First-principles data

| Crystal | Space group | Case | Functional | Remark | Result |
|---|---|---|---|---|---|
| tetragonal IrO2 | P4_2/mnm | interstitial C diffusion, host O pushed off its site and replaced by C in the relaxed initial state | r²SCAN | not checked against measurements | migration barrier for 3D diffusion without ZPE correction 1.80 eV; 3D migration energy barrier E_m with zero-point correction 1.77 eV |
| Mo(110) with a terrace I density of 0.9 per nm² | - | etch step *MoI + *I → MoI2(g) (the Mo is an adatom, and takes I from the terrace), cell area 1.12 nm² | transition-state theory on rev-vdW-DF2//r2SCAN+rVV10 | not checked against measurements; a higher saddle may lie on the way; the products lie above the transition state | log10 of the barrier-crossing rate constant in s⁻¹ at 25 °C 7.5; log10 of the barrier-crossing rate constant in s⁻¹ at 250 °C 9.7; log10 of the barrier-crossing rate constant in s⁻¹ at 600 °C 10.8 |
| AlN | - | C dopant on a N site paired with a Be dopant on an Al site, ground-state configuration in each charge state | r²SCAN | the pair may not be bound; not checked against measurements | defect relaxation volume in charge state -2 at E_F = E_VBM 0.9 Å3; defect relaxation volume in charge state -2 at E_F = E_CBM -12.6 Å3; sensitivity of the defect formation energy to biaxial tensile strain in the (001) plane, charge state -2, electron chemical potential at the VBM -252 meV/%; strain derivative of the defect formation energy for uniaxial stress along [100] (tensile strain positive), charge state -2, E_F at the VBM, minimum over defect orientations -91 meV/%; formation energy change per unit tensile strain under [100] uniaxial stress, highest value over orientations, q = -2, E_F at the valence band maximum -88 meV/% |
| Zr_Si substitutional defect near the interface of Hf0.5Zr0.5O2(100) in its orthorhombic phase on amorphous SiO2 | - | z = 1.1 Å into a-SiO2 (z = 0 at interface 1), bonding neighbors: 4 O | HSE | one site in one model; involves a charge at which the stack's own anions bond to each other; this method missed its lab check | trap energy above the o-Hf0.5Zr0.5O2 valence band maximum, +2/0 transition 1.30 eV; (+2/0) charge transition level relative to the o-Hf0.5Zr0.5O2 CBM, measured downward 4.26 eV; +2/0 trap level above the valence band edge of amorphous SiO2 1.84 eV; E_CBM(a-SiO2) − ε(+2/0) 5.63 eV |
| Ge(111) with a full Cl monolayer, one per outermost Ge, plus 2.4 adsorbed O per nm² | - | removal of one surface atom as GeO(g), cell area 1.25 nm² | RPBE//r2SCAN+rVV10 | not checked against measurements; a rebuilt layer, which a real surface needn't reach; an upper bound | energy cost of removal at the easiest site found, with any ligands abstracted from the surface 0.84 eV |
| 3C-SiC | F-43m | W on Si's site, charge +1, 1 unpaired electron | r²SCAN | - | off-centre shift of tungsten relative to the lattice site 0.00 Å |
| V_N–F complex near the Al2O3/GaN(0001) interface | - | 1.5 Å inside GaN from interface 1, Al2O3/GaN on the (0001) Ga face | HSE | one site in one model; the defect moves or rebonds away from this site; includes a wider rearrangement of the stack; a lower state of another sort isn't counted; not checked against measurements | F binding energy (positive if bound) relative to interstitial F 5.1 Å into GaN, Fermi level at the GaN VBM 2.17 eV |
| V_O migration along the (101) twin boundary of monoclinic HfO2 | - | charge 0 | HSE | the same calculation in r2SCAN missed its lab check; not relaxed in its magnetic state | E_seg relative to the same defect in bulk HfO2 (negative = bound) -0.83 eV |
| cubic Y2O3 | Ia-3 | F dopant on an O site paired with a F dopant on an O site, charge -1, spin 1/2, about C1 symmetry, nucleus: F with 4 Y at 2.34 to 2.49 Å and 1 F at 2.49 Å, part of the defect, 2.34 Å from the atom with the most spin | HSE | in a test radical the isotropic part was over 25% off the all-electron value | isotropic ¹⁹F hyperfine coupling constant 6.77 MHz; axial component b of the fluorine-19 hyperfine interaction (A∥ = a_iso + 2b) 1.71 MHz |
| layered hexagonal (held flat) AlN with Mg on 8.33% of the cation sites and Hf on 8.33% of the cation sites | - | clamped to the wurtzite phase's (0001) plane at +3% biaxial strain, one quasi-random Al40Mg4Hf4N48 cell | r2SCAN+rVV10 | not checked against measurements | ΔE relative to the wurtzite film 132.4 meV per formula unit |
| OH-terminated α-cristobalite SiO2(101), 4.9 single SiOH/nm² | - | reaction Fe(CO)5 → Fe(CO)4* + CO (neutral ligand's displacement), surface supercell of 1.63 nm² | r2SCAN+rVV10 | - | R(Fe-O) in the transition-state geometry, new bond 2.38 Å; R(Fe-C) in the transition-state geometry, bond broken 2.40 Å; lower bound on the size of the imaginary frequency along the reaction coordinate at the TS 189 cm^-1 |
| initially bare GaAs(110), after adsorbing 6.7 HCl per nm² | - | reaction HCl(g) → HCl(surface, split or whole), 1.35 nm² cell | rev-vdW-DF2//r2SCAN+rVV10 | r2SCAN+rVV10 missed its lab check on metals; a rebuilt layer, which a real surface needn't reach | average ΔE of reaction over the coverage range from zero to the present coverage -0.89 eV; ΔE_r averaged over the coverage interval starting at 4.4 nm⁻² and ending at this coverage -0.18 eV |
| CdTe | - | Re dopant on a Cd site | r2SCAN+rVV10 with HSE06 band edges | spin-orbit coupling matters here, and is left out; less sure for a partly filled d or f shell | (2+/+) CTL above the VBM 0.31 eV; (2+/+) CTL below the CBM 1.26 eV |
| amorphous form of Ga2O3 | - | O atom (bonded to 3 Ga; 2.91 Å from the defect) at an O vacancy (charge 0; the missing O was bonded to 3 Ga; nearest metals Ga at 1.6 Å, Ga at 1.7 Å, Ga at 1.8 Å, Ga at 3.2 Å and Ga at 3.4 Å) | r²SCAN | such values missed their lab check; a learned potential made the glass | ¹⁷O quadrupole coupling constant (C_Q) 5.64 MHz; EFG asymmetry parameter η 0.41 |
| amorphous In-Ga-Zn-O (In:Ga:Zn = 3:1:1) | - | O atom (bonded to 2 In and 1 Ga; 3.14 Å from the defect) at an O vacancy (charge 0; the missing O was bonded to 3 In; nearest metals In at 1.7 Å, In at 1.9 Å, In at 2.0 Å, In at 3.6 Å and Zn at 3.7 Å) | r²SCAN | such values missed their lab check; a learned potential made the glass | ¹⁷O quadrupole coupling constant (C_Q) 4.62 MHz; EFG asymmetry parameter η 0.69 |
| amorphous SnO2 network | - | reaction Sn-O + CH3OH → Sn-OCH3 + H-O of one molecule with one Sn-O bond, for one 1.93 Å Sn–O bond chosen for its low-energy transition state, attacked Sn coordinated by 5 O, leaving O by 2 Sn, Sn–O–Sn angle 141° | r2SCAN+rVV10 | a learned potential made the glass; the attacked bond doesn't fully break | computed electronic gap of the cell at k = 0 in the transition state (TS) 1.48 eV; computed cell bandgap at the Γ point after the reaction 1.35 eV |
| H loss from cyclo[CH2CH2CH2CH2CH2CH2CH2CH]* to the surface, giving cyclo[CH2CH2CH2CH2CH2CH2CHCH]* + H*, on Pt(111) | - | - | RPBE//rev-vdW-DF2 | not checked against measurements | Δ_rE for separately adsorbed species -0.31 eV |
| amorphous In-Ga-Zn-O (In:Ga:Zn = 1:3:2) | - | O atom (neighbours Ga at 1.86 Å (which has 5 O), In at 2.03 Å (5 O), In at 2.20 Å (6 O)), defect-free, melt-quenched sample 5, broadened by 1 eV, energy scale aligned to the experimental peak of ZnO | LAK with a full core hole on r2SCAN geometries | not checked against measurements; a learned potential made the glass | peak absorption cross section at the oxygen K edge (1st peak out of 3) 0.86 Mb; oxygen K-edge photoabsorption cross section at peak 2 of 3 0.82 Mb; peak absorption cross section σ_peak at the oxygen K edge (3rd peak out of 3) 0.55 Mb |
| wet-etch reaction in which aqueous OH⁻ breaks the Si-Si bond of silicon modeled as a Si(SiH3)F2-SiH3 cluster | - | 6 additional explicit water molecules, 1 M etchant, associative mechanism | LC-ωPBE-D3(BJ)/SMD//B3LYP-D4 | this method missed its lab check; the vibrations don't confirm a saddle | activation free energy at 25 °C (largest rise from the reactants or any earlier minimum) 56.9 kJ mol⁻¹; common logarithm of the transition-state theory (TST) rate per bond per second in 1 molar etchant at 25 °C 2.8 |
| Sb in place of one Al atom in the top plane of the Al-terminated NiAl(100) surface | - | - | RPBE on rescaled rev-vdW-DF2 geometries | the same calculation in rev-vdW-DF2 missed its lab check on pure metals; the clean slab may be magnetic; run without spin, though it may be magnetic; metastable, as the impurity lies lower away from the site | reaction energy of Sb-for-Al substitution by SbH3 gas, with 3/2 H2(g) and solid Al as by-products -1.23 eV |
| wurtzite GaN | P63mc | Sn on Ga's site next to a vacancy of Ga, in its lowest form at each charge | HSE | not checked against measurements | ΔE^f (q = -2, E_F = E_v, hydrostatic, ΔV/V_0 = -1.5%) 162 meV; ΔE^f (q = -2, E_F = E_v, hydrostatic, ΔV/V_0 = +1.5%) -175 meV; formation enthalpy change of the defect in charge state -2 with -2% equibiaxial strain in the (001) plane, Fermi energy at the valence-band edge 269 meV; formation enthalpy change of the defect in charge state -2 with +2% equibiaxial strain in the (001) plane, Fermi energy at the valence-band edge -682 meV; formation enthalpy change of the defect in charge state -2 with uniaxial loading along [100] to -1% strain, preferred orientation, Fermi energy at the valence-band edge -24 meV; formation enthalpy change of the defect in charge state -2 with uniaxial loading along [100] to +1% strain, preferred orientation, Fermi energy at the valence-band edge -138 meV |
| the reaction SiH4* → SiH3* + H* on Co/Si-terminated CoSi(100) precovered with 3.2 Me-amd per nm² | - | 1.56 nm² cell, Me-amd: N,N'-dimethylacetamidinate | rev-vdW-DF2 | not checked against measurements; it may split as it lands; the layer rearranges into a lower form than its reference; the layer has a lower arrangement that the search missed | Δ_rE for separately adsorbed species -0.27 eV |
| ferroelectric Pca2_1 ZrO2(001) film sandwiched between Ti-terminated TiN(111) electrodes under short-circuit conditions | - | 10 cation layers thick, TiN (NaCl structure) strained to the film's in-plane lattice, single-domain state, abrupt interfaces, polarization zero at cubic fluorite | r2SCAN+rVV10 | not checked against measurements | algebraically smaller principal strain of the electrode made commensurate with the film (compression negative) 1.7 %; maximum principal strain of the electrode matched to the film (tensile positive) 1.9 % |
| bare wurtzite ZnO(10-10) | - | etch step NF3(g) → F (on 1 Zn) + F (on 2 Zn) + NF (on 1 O), with the surface's Zn-O formed, and Zn-O parted (NF3 breaking its N-F bond), 1.34 nm² cell | rev-vdW-DF2//r2SCAN+rVV10 | not checked against measurements; a lower path may exist | activation barrier relative to the adsorbed reactants 0.27 eV; transition-state energy relative to the separated reactants 0.00 eV; ΔE‡_rev 2.75 eV; ΔE‡_overall (maximum of E_j − E_i with state j after state i) 0.27 eV |
| CH3CH2CH2CH2 adsorbed on Al/Ru-terminated RuAl(110) | - | - | rev-vdW-DF2 | - | net atoms-in-molecules (AIM) charge of the adsorbate -0.36 e; ΔΦ_ads at an area of 1.01 nm² per adsorbate -0.76 eV; wavenumber of the stiffest harmonic adsorbate mode 3015 cm^-1 |
| WC | P-6m2 | Cl migration by the interstitial mechanism, at rest Cl takes a site of C and pushes that atom out, in the slowest direction, nearly isotropic | PBEsol + harmonic transition-state theory on rescaled r2SCAN geometries and vibrations | not checked against measurements; the small cell strains the interstitial, raising its energy; the small cell strains the saddle, raising its energy; a lower path may have been missed; most of the impurity would be trapped at vacancies, so a measured diffusivity would be lower | common logarithm of the diffusion constant in m² s⁻¹ at 100 °C -70.6; common logarithm of the diffusion constant in m² s⁻¹ at 400 °C -42.1; common logarithm of the diffusion constant in m² s⁻¹ at 800 °C -29.0; apparent activation energy of the diffusion coefficient at 400 °C 4.72 eV; common logarithm of the diffusion frequency factor D₀ in m²/s at 400 °C -6.8 |
| gaseous Hf(EtCp)(NMe2)2 | - | name: bis(dimethylamido)(ethylcyclopentadienyl)hafnium | G0W0@ωB97X-D3(BJ)//ωB97X-D3(BJ) | not checked against measurements | BE of occupied level 1 (levels counted from the highest, degeneracies grouped) 5.4 eV; BE of occupied level 2 (levels counted from the highest, degeneracies grouped) 7.8 eV; BE of occupied level 3 (levels counted from the highest, degeneracies grouped) 8.2 eV; BE of occupied level 4 (levels counted from the highest, degeneracies grouped) 8.6 eV; BE of occupied level 5 (levels counted from the highest, degeneracies grouped) 8.8 eV; BE of occupied level 6 (levels counted from the highest, degeneracies grouped) 10.9 eV |
| reaction Sc(MeCp)3* → Sc(cyclo[C(CH2)CHCHCHCH])(MeCp)2* + H* on Al/Sc-terminated Al3Sc(111) precovered with 10.3 Sc per nm² | - | A = 2.03 nm² | rev-vdW-DF2 | this method missed its lab check on clean surfaces' barriers; the surface itself rearranges; only an estimate, as no saddle converged; a reactant or product has no intact minimum | transition-state energy relative to the gas-phase reactant -3.67 eV |
| H3PO4-mediated Si–N bond cleavage in the Si(NH2)2(OH)-NHSiH3 cluster model of SiN_x in water | - | 4 additional explicit water molecules, 1 M etchant, associative mechanism | r2SCAN-D4/SMD//B3LYP-D4 | this method missed its lab check; the change with temperature is unreliable; probably overstates the barrier, as another protonated group would leave first; ωB97M-V's Si-N barriers are far below those from measured etch rates | common logarithm of the transition-state theory (TST) rate per bond per second in 1 molar etchant at 80 °C 8.1; common logarithm of the transition-state theory (TST) rate per bond per second in 1 molar etchant at 160 °C 9.1 |
| single Cu adatom on Mg-substituted Al(111) (Mg in 1/4 of the top layer) | - | - | r2SCAN+rVV10 | the added element's arrangement is assumed | energy change upon incorporation by exchange with a surface atom -0.429 eV |
| Ti | P63/mmc | free-standing 2.9 nm thick (10-11) film, 26 atomic layers, both faces Ti-terminated and cut 0.37 Å above the next layer, 300 K, current along [1-210], by projection on atomic spheres | r²SCAN | magnetic here, unlike the bulk, perhaps spuriously; functionals differ widely on its moments | layer-resolved ballistic conductance fraction (layer 7 from the top) 4.0 %; layer-resolved ballistic conductance fraction (layer 8 from the top) 4.0 %; layer-resolved ballistic conductance fraction (layer 9 from the top) 4.2 %; layer-resolved ballistic conductance fraction (layer 10 from the top) 4.1 %; layer-resolved ballistic conductance fraction (layer 11 from the top) 4.1 %; layer-resolved ballistic conductance fraction (layer 12 from the top) 4.1 % |
| elementary step CH3CH2CH3* + * → CH3CH2CH2* + H* on Ir(100) | - | - | rev-vdW-DF2 | - | C-H bond length in the transition state (breaking bond) 1.48 Å; TS imaginary mode frequency with a frozen slab (absolute value) 862 cm^-1; q_Bader(ads) at the TS 0.07 e; change in forward activation energy on including zero-point energy -0.11 eV |